Computed values

Calculations on an N atom (bonded to H, C and N) of gaseous benzotriazole (isolated molecule) with r2SCAN+rVV10 yield a d(N–H) of 1.01 Å, a d(N–C) of 1.36 Å and a N-N bond distance of 1.36 Å.
With transition-state theory on optB88-vdW//r2SCAN+rVV10, we obtain for the reaction MoO2Cl2 → MoO2Cl* + Cl* at a full inhibitor layer of 3-hexyne (bound by hexyne → C6H9* + ½ H2; 3.0 per nm²), less one molecule per cell, on bare Pt(111) (1.67 nm² cell, gas at 10 Pa) (remark: not checked against measurements; from a constrained structure, not a true saddle; with estimated vibrations) an Arrhenius activation energy E_a with the adsorbed state as initial state, T = 400 °C of 0.24 eV, a log10 of the rate constant from the adsorbed state in s⁻¹ at 400 °C of 11.4, a log10 k_r (reverse reaction, k_r in s⁻¹) at 400 °C of 11.4 and a log10 of the forward turnover frequency in s⁻¹ at 400 °C, neglecting the reverse reaction of 4.2.
With transition-state theory on ωB97M-V//r2SCAN+rVV10, we obtain for H2O adsorbed on a full inhibitor layer of hexanethiol (bound by HexSH + OH* → C6H13S* + H2O; 4.2 per nm²) on amorphous HfO2 with 6.7 OH per nm² (1.19 nm² cell, gas at 10 Pa) (remark: r2SCAN+rVV10 missed its lab check on layers' densities and losses; one patch of a glass that a learned potential made) a lg θ_eq for molecular adsorption at 250 °C, with no reactions considered of -5.0.
With HSE06-D3(BJ)//r2SCAN+rVV10, we obtain for the reaction O-[C4H12NSi]* + Ru(EtCp)(dmpd) → O-Ru(EtCp)* + [C4H12NSi]dmpd (Ru(EtCp)(dmpd) = (2,4-dimethylpentadienyl)(ethylcyclopentadienyl)ruthenium) at a full inhibitor layer of bis(dimethylamino)dimethylsilane (bound by SiMe2(NMe2)2 + H* → SiC4H12N* + C2H7N; 2.1 per nm²) on OH-terminated amorphous SiO₂ (4.1 OH nm⁻²) (1.45 nm² cell) (remark: not checked against measurements; from a constrained structure, not a true saddle; one patch of a glass that a learned potential made; the slab has a lower form) an apparent barrier (transition state vs. separated reactants) of 3.37 eV and a barrier height measured from the adsorbed state of 4.24 eV.
With r²SCAN, we obtain for O vacancy with added F near the amorphous Al₂O₃/amorphous InGaZn₄O₇ interface (0.1 Å into the amorphous Al2O3 from interface 1) (remark: one site in one model; a nearby site is lower; a lower state of another sort isn't counted; a lower structure may be missing; not checked against measurements) an E_b(F) referenced to F interstitial 3.7 Å inside a-Al₂O₃, bound > 0, E_F = E_V of a-InGaZn₄O₇ of 2.23 eV, an energy to release F to an interstitial site 3.7 Å into amorphous Al₂O₃, Fermi level at mid-gap of amorphous InGaZn₄O₇ of 2.23 eV and a binding energy relative to interstitial F 3.7 Å into amorphous Al₂O₃, bound positive, Fermi level at the amorphous InGaZn₄O₇ conduction band edge of 2.23 eV.
Calculations on the reaction MoO2(CH3)Br* → MoO2Br* + CH3* on Mo(321) with RPBE//rev-vdW-DF2 (remark: this method puts whole depositions too far uphill) yield a reaction energy at infinite separation of the adsorbed species of -0.85 eV.
With r2SCAN+rVV10, we obtain for Pca2₁ ZrO₂ with 6.25% Ti on the cation sites ((111) film at +2% biaxial strain, one quasi-random Zr30Ti2O64 cell, lowest unconstrained path found for polarization reversal in 32 formula units) (remark: not checked against measurements) a transition-state energy for polarization switching, relative to the initial polar state of 13.7 meV per formula unit.
With r2SCAN+rVV10, we obtain for antipolar orthorhombic (Pbca) HfO2 with Al on 6.25% of the cation sites, Si on 3.12% of the cation sites and compensating vacancies on 1.56% of the O sites (stress-free, one quasi-random Hf29Al2SiO63 cell) (remark: not checked against measurements) a pseudocubic lattice parameter, shortest axis of 4.987 Å, an intermediate pseudocubic lattice parameter of 5.030 Å and a largest of the three pseudocubic cell lengths of 5.164 Å.
With DD-PBE0 on HSE06 geometries, we obtain for Nᵢ in beta-silicon nitride (#176) (charge -2, spin 1/2, about C1 symmetry, nucleus: Si with 5 N at 1.77 to 1.86 Å, 1.79 Å from the atom with the most spin) (remark: this charge is never the stable one) a spin-up minus spin-down electron count in the atom's Voronoi cell of -0.003 electrons.
Calculations on wurtzite GaN alloyed with Y at 33.3% of the cation sites (stress-free, one quasi-random Ga32Y16N48 cell, single domain) with r2SCAN+rVV10 yield a clamped-ion term e33^(0) of -0.80 C/m2, an ion-relaxation contribution to e33 of 2.68 C/m2 and a clamped-ion elastic constant C33 of 335 GPa.
With optB88-vdW//rev-vdW-DF2, we obtain for H loss from adsorbed Mo(NH₂)I₄ to give Mo(NH)I₄* and H* on β-Mo₂N(001) with Mo/N termination (remark: the same calculation in rev-vdW-DF2 missed its lab check) a reaction barrier measured from the adsorbed reactant of 1.23 eV.
Calculations on the gas-phase dissociative electron attachment e⁻ + Ru(allyl)I(CO)3 → RuI(CO)3⁻ + allyl with ωB97M-V//ωB97X-D3(BJ) (remark: not checked against measurements) yield a thermodynamic energy threshold E_thr at 0 K of -0.13 eV.
With GGA-PBEsol, we obtain for the band of the Si-H stretch of SiH bonded to Ge and two Si (one mode per cell) at the reacting site after the step Si2H6(g) → Si2H5* + H* (at the two atoms of one dimer (bare Si and bare Ge)) on pristine Si(001)(2×1) (2.4 nm² cell) (remark: the product may have lower forms) an average bond length for the stretching mode of 1.508 Å.
With r2SCAN-D4/SMD//B3LYP-D4, we obtain for wet-chemical Si-Si bond oxidation by aqueous peracetic acid in a Si(SiH₃)(OH)F-SiH₃ cluster representing silicon (3 further explicit waters, etchant at 1 mol/L, multistep oxidation) (remark: this method missed its lab check) a free energy of the pre-reaction complex with respect to the isolated reactants at 25 °C of 14.9 kJ mol⁻¹, a ΔG at 25 °C from the separated reactants to the first transition state (Si–O bond formation with hydrogen transfer) of 33.7 kJ mol⁻¹, a Gibbs energy of the addition intermediate at 25 °C measured from the isolated reactants of 30.6 kJ mol⁻¹, a Gibbs free energy of TS2 (Si–O bond formation, Si–Si and O–O bond cleavage) relative to the separated reactants at 25 °C of 22.5 kJ mol⁻¹ and a ΔG of the product complex vs. separated reactants (25 °C) of -522.0 kJ mol⁻¹.
Calculations on the reaction F(g) → F(surface) on clean AlN(101̄0) surface after uptake of 13.0 F atoms/nm² (0.93 nm² cell) with r2SCAN+rVV10 (remark: not checked against measurements; a rebuilt layer, which a real surface needn't reach; not fully relaxed) yield an average reaction energy from zero to this coverage of -4.94 eV.
Calculations on Zr₅Sn₃ (#193) (r2SCAN structure) with r2SCAN + spin-orbit coupling yield a ρλ along the a axis at constant λ of 37.1 ×10⁻¹⁶ Ω m², a (ρ₀λ)_c, constant mean free path of 20.5 ×10⁻¹⁶ Ω m² and a constant-mean-free-path ρλ (harmonic mean over the three principal axes) of 29.2 ×10⁻¹⁶ Ω m².
With RPBE//rev-vdW-DF2, we obtain for N₂ on the Co/Si-terminated CoSi(100) surface at an initial Si adatom coverage of 15.4 nm⁻² (1.17 nm² cell) (remark: the same calculation in rev-vdW-DF2 missed its lab check on clean surfaces) an E_ad (negative = bound) of 0.07 eV.
With LC-ωPBE-D3(BJ)/SMD//B3LYP-D4, we obtain for HF₂⁻ attack on a SiH₃-SnH₃ cluster representing SiGeSn with Si–Sn bond rupture in aqueous medium (3 further explicit waters, etchant at 1 mol/L, associative path) (remark: this method missed its lab check; no saddle was found, so a constrained structure stands in for it) a Gibbs energy at 25 °C of the second transition state, where the silicon–tin bond breaks, referenced to infinitely separated reactants of 72.8 kJ mol⁻¹.
With ωB97M-V//ωB97X-D3(BJ), we obtain for the gas-phase dissociation ZnEt(NiPr2) → Zn(NiPr2) + C2H5 (remark: not checked against measurements) a BDE(0 K) of 3.04 eV.
Calculations on the reaction SiH2Cl2(g) → SiH2Cl* + Cl* (dissociative adsorption) at two neighbouring rebonded atoms at a step's foot (bare Ge and bare Ge) on otherwise H-covered Si(001)-(2×1) with SB steps (rebonded) (4.73 nm² cell) with rev-vdW-DF2//r2SCAN+rVV10 (remark: r2SCAN+rVV10 missed its lab check on barriers) yield a ΔE‡ (from the adsorbed state) of 0.25 eV, an apparent activation energy (TS relative to the separated reactants) of -0.36 eV and a reverse reaction barrier of 1.44 eV.
Calculations on gaseous BMe2(OCH2CF3) (name: dimethyl(2,2,2-trifluoroethoxy)borane) with ωB97M-V without VV10//ωB97X-D3(BJ) (remark: not checked against measurements) yield a mean static electronic polarizability ⟨α⟩ of 10.6 Å^3.
Calculations on the gas-phase dissociation AlMe2(O2CH)⁻ → AlMe(O2CH)⁻ (rearranged) + CH3 with ωB97M-V//ωB97X-D3(BJ) (remark: not checked against measurements; the ion is at best metastable) yield a ΔE of dissociation at 0 K of 2.43 eV.
Calculations on an O vacancy (charge +1; the missing O was bonded to 1 In and 2 Ga; nearest metals Ga at 1.7 Å, In at 1.8 Å, Ga at 2.5 Å, Zn at 3.4 Å and In at 3.4 Å) in amorphous InGaZnO4 of low density (5.53 g/cm³) with HSE06 on r2SCAN geometries (remark: not checked against measurements; a learned potential made the glass; this form is never the stable one in HSE06) yield a standard deviation σ of the entire In, Ga and H hyperfine pattern in ESR of 144.6 mT, a standard deviation of the full EPR spectrum due to In, Ga and H hyperfine splittings excluding the largest-contributing nucleus of 49.1 mT and a participation ratio P of the spin distribution (~170-atom cell, whole cell = 1) of 0.046.
With RPBE//r2SCAN+rVV10, we obtain for gaseous InF(NMe2)2 (remark: only r2SCAN+rVV10 has a lab check's verdict) a dimerisation energy per dimer formed, with bound dimers negative of -1.33 eV.